{"formula": "Fr₂TlNbO₄", "sg": "I-4", "xc": "r2SCAN", "ΔE(VB1–VB2) [eV]": 0.75}
{"formula": "C₁₃H₁₅ClN₄O₃", "sg": "P1", "xc": "r2SCAN+rVV10", "ΔE(VB1–VB2) [eV]": 0.04}
{"formula": "Hg₂Mo₂O₇", "sg": "P2/c", "xc": "r2SCAN", "ΔE(VB1–VB2) [eV]": 0.00}
{"formula": "BaBiBSe4", "sg": "P21/m", "xc": "r2SCAN+rVV10", "ΔE(VB1–VB2) [eV]": 0.24}
{"formula": "TmAlCO", "sg": "P6₃mc", "xc": "r2SCAN", "ΔE(VB1–VB2) [eV]": 0.00}
{"formula": "Rb₂Th(AsO₄)₂", "sg": "P2₁/c", "xc": "r2SCAN", "ΔE(VB1–VB2) [eV]": 0.00}
{"formula": "Cs₃NaZn₂Cl₈", "sg": "P-3m1", "xc": "r2SCAN+rVV10", "ΔE(VB1–VB2) [eV]": 0.00}
{"formula": "C₄H₆CdO₂S₄", "sg": "C2/c", "xc": "r2SCAN+rVV10", "ΔE(VB1–VB2) [eV]": 0.01}
{"formula": "KTlHg₂F₈", "sg": "P2/m", "xc": "r2SCAN", "ΔE(VB1–VB2) [eV]": 0.00}
{"formula": "CaHfTi₂O₇", "sg": "P-1", "xc": "r2SCAN", "ΔE(VB1–VB2) [eV]": 0.00}
{"formula": "Cu₂ZnGeSe₄ (CZGSe)", "sg": "I-4", "xc": "r2SCAN", "ΔE(VB1–VB2) [eV]": 0.00}
{"formula": "CuP₄Se₃I", "sg": "Cmce", "xc": "r2SCAN+rVV10", "ΔE(VB1–VB2) [eV]": 0.15}